First-principles data

compound & symmetry & system & measured & method & result \\
\hline
Li6O2ClBr & P4/mmm, no. 123 & +2% equibiaxial strain in (001) & - & PBEsol & lowest optical phonon at the zone centre (negative if imaginary) 104.5 cm⁻¹ \\
gallium aluminum nitride GaAlN2 & P3m1, no. 156 & -2.4% equibiaxial strain in (0001) & - & LDA & lowest optical phonon at the zone centre (negative if imaginary) 180.3 cm⁻¹ \\
θ-TaN & P-6m2, no. 187 & (0001) biaxial strain, ε∥ = +3%, ε⊥ = 0 & - & SevenNet-0 (machine-learned potential) & lowest optical phonon at the zone centre (negative if imaginary) 394.5 cm⁻¹ \\
Al2AsSb & P-4m2, no. 115 & - & - & PBE & lowest optical phonon at the zone centre (negative if imaginary) 79.22 cm⁻¹ \\
Ta-Ru compound TaRu & P4/mmm, no. 123 & - & - & PBEsol & lowest optical phonon at the zone centre (negative if imaginary) 140.1 cm⁻¹ \\
praseodymium copper sulfide Pr2CuS4 & I4/mmm, no. 139 & - & - & SevenNet-0 (machine-learned potential) & lowest optical phonon at the zone centre (negative if imaginary) -82.21 cm⁻¹ \\
titanium molybdenum chromium nitride TiMo4Cr3N8 & P3m1, no. 156 & - & - & MACE-MPA-0 (machine-learned potential) & lowest optical phonon at the zone centre (negative if imaginary) 61.05 cm⁻¹ \\
strontium zinc fluoride SrZnF4 & Cmc2_1, no. 36 & - & SrZnF4 (I41/a): refractive index 1.455 (at 589 nm, mean index of uniaxial crystal) & PBEsol & lowest optical phonon at the zone centre (negative if imaginary) 63.72 cm⁻¹; mean electronic relative permittivity 2.435; long-wavelength refractive index (mean over directions) 1.560 \\
WSeTe & - & sheet, +1% biaxial strain in its plane & - & CHGNet 0.3.0 (machine-learned potential) & lowest optical phonon at the zone centre (negative if imaginary) 95.62 cm⁻¹ \\
beryllium bismuth chloride Be2BiCl & P3m1, no. 156 & - & - & PBE+D3(BJ) & lowest optical phonon at the zone centre (negative if imaginary) -220.7 cm⁻¹ \\
TaSi & Cmmm & - & - & r2SCAN & lowest optical phonon at the zone centre (negative if imaginary) -97.06 cm⁻¹ \\
WNbCAs & Pmma, no. 51 & - & - & PET-MAD-S 1.6 (machine-learned potential) & lowest optical phonon at the zone centre (negative if imaginary) 92.26 cm⁻¹ \\